{"formula": "Y-Ni-Au compound Y₄NiAu₃", "sg": "Pmm2", "xc": "r2SCAN", "density of states at the Fermi level [per eV per atom]": 0.63}
{"formula": "zirconium cobalt ruthenium boride (Zr₂CoRu₅B₂)", "sg": "P4/mbm", "xc": "r2SCAN", "density of states at the Fermi level [per eV per atom]": 0.41}